Computed values

Q: What does HSE06-D3(BJ)//r²SCAN+rVV10 give for the etch step (*N)2SiF2 + HF(g) + HF(g) → (*N)SiF3 + *NH + HF(g) (HF breaking the Si-N back bond, with a second HF as the proton's relay; once the site has reacted with 1 HF) on a-Si<sub>3</sub>N<sub>4</sub> with 4.3 NH<sub>2</sub>/nm² and 4.3 NH/nm² (at the Si atom initially bonded to two F (1.59, 1.61 Å) and two N (1.73, 1.75 Å), 1.73 Å bond cleaved, 1.16 nm² surface cell) (remark: r2SCAN+rVV10 missed its lab check on barriers; a higher saddle may lie on the way; a proton is already shared or passed in the adsorbed state; its edge-sharing tetrahedra may be unusually reactive; one patch of a glass that a learned potential made; one site of one small amorphous model; the surface is metastable, as it has a lower form)?
A: The reaction barrier measured from the adsorbed initial state is 1.64 eV and the ΔE<sub>overall</sub> (maximum of later-state minus earlier-state energy, incl. desorption) is 1.64 eV.

Task: estimate the r²SCAN+rVV10 result for the etch step H(g) → H (on its neighbour Ge), with the surface's Ge-Ge parted (the first reaction of H• near the Ge-Ge back bond of (*Ge)2(*GeH)GeH) on Ge(100)-(2×1):H with one H on each dimer atom (1.28 nm² slab cell) (remark: this method missed its lab check on barriers; another bond may react more easily; no saddle was found; semilocal DFT tends to lower or remove radicals' barriers).
Answer: energy barrier from the start of the reaction path 0.00 eV

Task: estimate the HSE06-D3(BJ)//r²SCAN+rVV10 result for the etch step (*O)Si(OH)3 + H2O(g) + H2O(g) → *OH + H2O(g) + Si(OH)4(g) (H2O breaking the last Si-O back bond, with a second H2O as the proton's relay; once the site has reacted with 2 H2O) on amorphous SiO2 with 1.4 free OH per nm² (at the Si that starts bonded to O at 1.62, O at 1.63, O at 1.63 and O at 1.64 Å, whose 1.64 Å bond breaks, 1.45 nm² cell) (remark: r2SCAN+rVV10 missed its lab check on barriers; a higher saddle may lie on the way; one patch of a glass that a learned potential made; one site of one small amorphous model; the barrier may be largely the molecule's release from another site; the surface is metastable, as it has a lower form).
Answer: reaction barrier measured from the adsorbed initial state 2.32 eV, transition state energy E<sub>TS</sub> referenced to the free reactants 0.08 eV, backward barrier from the surface-bound products 0.81 eV and ΔE<sub>overall</sub> (maximum of later-state minus earlier-state energy, incl. desorption) 3.18 eV

Task: estimate the r²SCAN+rVV10 result for the reaction B(C2H5)2* → BH(C2H5)* + C2H4(g) (β-hydride elimination; the group's β H atom goes to the B atom that bore the alkyl) at the two atoms of one dimer (Si-B(C2H5)2 and Si-H) on otherwise H-covered Si(001)-2×1 (2.36 nm² cell) (remark: not checked against measurements; a lower path may exist; no saddle was found).
Answer: energy barrier 1.71 eV

Task: estimate the HSE06-D3(BJ)//r²SCAN+rVV10 result for the etch step *Al + *OH + HCl(g) → *Al-Cl + H2O(g) (HCl turning OH into H2O; once the site has reacted with 1 HCl) on adsorbate-free (1-102) surface of alpha-phase Al<sub>2</sub>O<sub>3</sub> (A<sub>cell</sub> = 1.22 nm²) (remark: not checked against measurements; a higher saddle may lie on the way; the saddle covers only a later part of the step).
Answer: reaction barrier measured from the adsorbed initial state 0.68 eV and transition state energy E<sub>TS</sub> referenced to the free reactants 0.07 eV

Q: What does r²SCAN+rVV10 give for the reaction SH* → S* + H* (decomposition of an adsorbed fragment; the group's H moves to a surface As atom that is three or more bonds from its site, and its S atom bonds to a surface Ga atom that is two bonds from its site) at a threefold atom at the trench's edge and the dimer atom that it bears (Ga-SH and As-H) on otherwise bare β2(2×4)-reconstructed GaAs(001) surface (in-plane supercell area 2.55 nm²) (remark: this method missed its lab check on barriers)?
A: The reaction barrier is 0.89 eV and the reverse barrier is 0.19 eV.

Task: estimate the ωB97M-V//r²SCAN+rVV10 result for the reaction H2S → SH* + H* (dissociative adsorption) on bare InP(110) facet (in-plane supercell area 1.47 nm²) (remark: r2SCAN+rVV10 missed its lab check on barriers).
Answer: activation energy with respect to the adsorbed reactant 1.08 eV, relative energy of the transition state (zero = separated reactants) 0.28 eV and reverse barrier 1.46 eV

Task: estimate the ωB97M-V//r²SCAN+rVV10 result for the ligand transfer Cl* + HI → I* + HCl, which hands I to a top Hf atom (originally bonded to 4 O and 3 Cl) on chlorinated monoclinic HfO<sub>2</sub>(-111) surface at a Cl coverage of 9.2 nm⁻² (1.31 nm² slab cell) (remark: r2SCAN+rVV10 missed its lab check on barriers; a lower path may exist; includes the strain of a crowded layer; the saddle may be that of another motion).
Answer: reaction barrier with respect to the adsorbed reactant 1.63 eV and apparent activation barrier relative to the separated reactants 1.35 eV